First-principles data

formula, system, functional, result
reactant complex of the gas-phase ligand exchange Ru(CH3)Cp(CO)2 + AlCl3 → Ru(CH3)Cl(CO)2 + AlCpCl2, spin singlet, ωB97X-D3(BJ), Al-C bond distance (bond that forms during the reaction) 4.27 Å; Al-C Mayer bond order (bond formed by the reaction) 0.00
Al(CH3)2Cl···SiHCl reactant complex on the gas-phase insertion pathway to Al(SiHClCH3)(CH3)Cl, spin singlet, ωB97X-D3(BJ), r_Al–C (bond cleaved in the reaction) 1.94 Å; aluminum-carbon bond order from Mayer analysis for the bond that the reaction breaks 1.12; Al-Si bond distance (bond that forms during the reaction) 3.20 Å; Al-Si Mayer bond order (bond formed by the reaction) 0.04; Si-C bond distance (bond that forms during the reaction) 4.08 Å; Si-C Mayer bond order (bond formed by the reaction) 0.00
transition state of the gas-phase ligand metathesis of Ti(CH3)Cl3 with Al(C2H5)3 yielding Ti(C2H5)Cl3 and Al(C2H5)2(CH3), "singlet channel, step 1 out of 2", ωB97X-D3(BJ), Al-C bond distance (bond that forms during the reaction) 2.63 Å; Al-C Mayer bond order (bond formed by the reaction) 0.14
the gas-phase ligand exchange Al(CH3)2Cl + Si(CH3)3(N(CH3)2) → Al(N(CH3)2)(CH3)Cl + Si(CH3)4, -, ωB97X-D3(BJ), "first reactant's reacting Al–C bond length 1.94 Å; Al-C Mayer BO (reacting bond, reactant 1) 1.10; q_Hirshfeld(Al) in the first reactant 0.58 e; Si–N interatomic distance for the bond undergoing reaction in the second reactant 1.74 Å; Si–N Mayer bond order in the second reactant (reacting bond) 1.07; Hirshfeld atomic charge q(Si) in the second reactant 0.41 e"
the reactant complex of the gas-phase ligand exchange Ir(EtCp)(cod) + AlH3 → IrH(cod) + AlH2(EtCp), "singlet; cod: 1,5-cyclooctadiene", ωB97X-D3(BJ), Al-C bond distance (bond that forms during the reaction) 2.84 Å; Al-C Mayer bond order (bond formed by the reaction) 0.09
gaseous AlMe2(iPr-amd), "name: (N,N'-diisopropylacetamidinato)dimethylaluminium", ωB97X-D3(BJ), centre-to-ligand Al–C distance 1.963 Å; centre-to-ligand Al–N distance 1.943 Å; angle subtended at Al by two C atoms 120 degrees; smallest C–Al–N bond angle 114 degrees; widest angle at aluminum between Al–C and Al–N bonds 115 degrees; angle subtended at Al by two N atoms 69 degrees
product complex for the gas-phase ligand-exchange reaction Al(CH3)2Cl + TiCl4 → Al(CH3)Cl2 + Ti(CH3)Cl3, spin singlet, ωB97X-D3(BJ), r_Al–C (bond cleaved in the reaction) 4.04 Å; aluminum-carbon bond order from Mayer analysis for the bond that the reaction breaks 0.00; r_Ti–Cl (bond cleaved in the reaction) 2.51 Å; titanium-chlorine bond order from Mayer analysis for the bond that the reaction breaks 0.56; Al-Cl bond distance (bond that forms during the reaction) 2.23 Å; Al-Cl Mayer bond order (bond formed by the reaction) 0.71